Computed values

1. interstitial O at the asymmetric 53° grain boundary (12 -10 -2 3)/(-4 -6 10 13) in hcp Ru, site ranked 12 of 161 from the most stable by a learned potential, 0.77 solute atoms per nm²: LAK + Landauer transport (remark: the same calculation in r2SCAN missed its lab check on pure metals' clean boundaries; it moved off that site as it relaxed) solute contribution to the specific grain boundary resistance 0.017 fΩ m², RA product 0.812 fΩ m², mean electron reflection probability for incidence from the (12 -10 -2 3) grain 52.8 %, mean electron reflection probability for incidence from the (-4 -6 10 13) grain 59.9 %, Landauer conductance divided by cross-sectional area 0.6934 ×10¹⁵ S/m²
2. N at the Σ5 (310)[001] symmetric tilt grain boundary in fcc Rh, interstitial, 4.38 solute atoms per nm²: LAK + Landauer transport (remark: the same calculation in r2SCAN missed its lab check on pure metals' clean boundaries; may not be converged) solute contribution to the specific grain boundary resistance 0.106 fΩ m², RA product 0.608 fΩ m², average electron reflection coefficient 59.1 %, Landauer conductance divided by cross-sectional area 0.9727 ×10¹⁵ S/m²
3. interstitial C at the Σ7 (321)[-111] symmetric tilt grain boundary in CsCl-type RuAl, 3.0 solute atoms per nm²: r2SCAN + Landauer transport (remark: this method missed its lab check on pure metals' clean boundaries; the functionals differ widely on the added resistance; may not be converged) solute contribution to the specific grain boundary resistance -0.010 fΩ m², RA product 1.11 fΩ m², average electron reflection coefficient 60.3 %, Landauer conductance divided by cross-sectional area 0.5434 ×10¹⁵ S/m²
4. S replacing Ni at a (011) twin boundary in NiSi (MnP-type), 3.01 solute atoms per nm²: LAK + Landauer transport (remark: the same calculation in r2SCAN missed its lab check on pure metals' clean boundaries; the solute changed the boundary's structure; may not be converged) solute contribution to the specific grain boundary resistance 0.77 fΩ m², RA product 2.66 fΩ m², average electron reflection coefficient 59.8 %, Landauer conductance divided by cross-sectional area 0.2249 ×10¹⁵ S/m²
5. bcc Mo Σ13(431)[-111] symmetric tilt GB with P solute, substituting for Mo, 0.99 solute atoms per nm²: LAK + Landauer transport (remark: the same calculation in r2SCAN missed its lab check on pure metals' clean boundaries; may not be converged) solute contribution to the specific grain boundary resistance 0.085 fΩ m², RA product 0.948 fΩ m², average electron reflection coefficient 51.9 %, Landauer conductance divided by cross-sectional area 0.5481 ×10¹⁵ S/m²
6. Zn solute at the fcc Cu Σ3 (111)[1-10] STGB (coherent twin), substituting for Cu, 6.02 solute atoms per nm²: PBEsol + Landauer transport (remark: the same calculation in r2SCAN missed its lab check on pure metals' clean boundaries; the solute hardly binds there; the solute's site lies off the boundary plane; may not be converged) solute contribution to the specific grain boundary resistance 0.0191 fΩ m², RA product 0.0457 fΩ m², average electron reflection coefficient 4.85 %, Landauer conductance divided by cross-sectional area 1.061 ×10¹⁵ S/m²
7. Si in the Σ = 5 (210) symmetric tilt boundary of fcc Ir, tilt axis [001], substituting for Ir, 1.21 solute atoms per nm²: PBEsol + Landauer transport (remark: the same calculation in r2SCAN missed its lab check on pure metals' clean boundaries; may not be converged) solute contribution to the specific grain boundary resistance 0.107 fΩ m², RA product 0.555 fΩ m², average electron reflection coefficient 53.4 %, Landauer conductance divided by cross-sectional area 0.9622 ×10¹⁵ S/m²
8. interstitial nitrogen at the Σ3 (111)[1-10] symmetric tilt grain boundary in NiAl with the CsCl structure, 3.52 solute atoms per nm²: PBEsol + Landauer transport (remark: the same calculation in r2SCAN missed its lab check on pure metals' clean boundaries; may not be converged) solute contribution to the specific grain boundary resistance 0.121 fΩ m², RA product 0.800 fΩ m², average electron reflection coefficient 46.4 %, Landauer conductance divided by cross-sectional area 0.5802 ×10¹⁵ S/m²